First-principles data

rVV10 predicts that Ba4Bi2S in I4/mmm has a theoretical band gap of 0.43 eV. HSE06 hybrid DFT gives Cs2PdF3Cl in Amm2, no. 38 a theoretical band gap of 3.91 eV. PBEsol+DMFT predicts that Co3Ga2Al2 in R-3m, no. 166 has a theoretical band gap of 0.00 eV. r2SCAN meta-GGA gives Pt5Ni4Co in P4/mmm, no. 123 ([110]–[001] shear strain: +3.6%) a theoretical band gap of 0.00 eV. PBEsol+DMFT gives SrVMnP2 in I-4m2, no. 119 a theoretical band gap of 0.00 eV. HSE03+SOC gives ZrPt3Ge2Si2 in Pm, no. 6 a theoretical band gap of 0.00 eV. HSE06 hybrid DFT predicts that Rb3KIn4P4H4 in R3m, no. 160 has a theoretical band gap of 2.15 eV. HSE06 hybrid DFT gives Sn3Ti2Se7Te3 in P3m1 a theoretical band gap of 0.00 eV. HSEsol predicts that LaEuAg2Cu2Ge4 in C222, no. 21 has a theoretical band gap of 0.00 eV. HSE06 hybrid DFT gives VSn2S6 in R-3, no. 148 (lattice fixed to that of NbSn2S6) a theoretical band gap of 0.00 eV. WC predicts that SrMgTi2N4 in P4mm, no. 99 has a theoretical band gap of 0.75 eV. M06 predicts that CdPb3SSe3 in Amm2 (Pm order) has a theoretical band gap of 1.22 eV. DD-RSH-CAM predicts that α-sodium monouranate ([100]–[010] shear strain: +1.5%) has a theoretical band gap of 6.02 eV. HSE06 hybrid DFT gives Al6N5As in R3, no. 146 a theoretical band gap of 3.24 eV. DFT-LDA gives CsInI3 in R-3, no. 148 a theoretical band gap of 0.00 eV. HSEsol gives KNaPH in P3m1, no. 156 (+1.5% strain applied along the [11-20] axis) a theoretical band gap of 1.69 eV. BEEF-vdW gives Cu2MoO4 in C2/c, no. 15 a theoretical band gap of 0.94 eV. DFT-LDA predicts that W4ReMo3Sn4 in Amm2 (-1.5% biaxial strain in the (100) plane) has a theoretical band gap of 0.00 eV. DFT (PBEsol) predicts that Sc3TiSn2N2 in P3m1 (+0.8% biaxial strain in the (0001) plane) has a theoretical band gap of 0.00 eV. HSE06 hybrid DFT gives Zr3NbSb2As2 in P-6m2, no. 187 a theoretical band gap of 0.00 eV. HSE06 hybrid DFT predicts that CdWSe4 in P2/c has a theoretical band gap of 0.00 eV. DD-RSH-CAM predicts that AsFI2 in Cm, no. 8 has a theoretical band gap of 2.84 eV. r2SCAN meta-GGA predicts that Sr2IrCoSi2 in P-4m2, no. 115 has a theoretical band gap of 0.00 eV. rVV10 gives C4H4N6S2 in C2/c, no. 15 (at 4 GPa) a theoretical band gap of 3.18 eV. DFT-LDA predicts that SnSi5N8 in F-43m, no. 216 has a theoretical band gap of 3.37 eV. optB86b-vdW gives chrome carbide in Cmcm, no. 63 a theoretical band gap of 0.00 eV. In experiments on Cr3C2 (Pnma), the band gap is 0 eV (metallic, no gap). r2SCAN meta-GGA predicts that Mo2W2PdPt7 in Pmm2, no. 25 (biaxially strained by -0.75% in the (001) plane) has a theoretical band gap of 0.00 eV. MGGAC gives AlGa in Pm-3m a theoretical band gap of 0.00 eV. SCAN+rVV10 predicts that CaGaAsO in P63mc, no. 186 ([0001]–[1-100] shear strain: +2.25%) has a theoretical band gap of 1.90 eV. HSE06 hybrid DFT predicts that WRuCu in I4mm, no. 107 has a theoretical band gap of 0.00 eV. r²SCAN+D3(BJ) gives C2H2N2Se in Pnma, no. 62 a theoretical band gap of 1.96 eV. HISS predicts that UAu2 in P6/mmm, no. 191 (remark: not the ground state; doubtful: it relaxed to a cell whose proportions differ from the given one's by over 8%) has a theoretical band gap of 0.00 eV.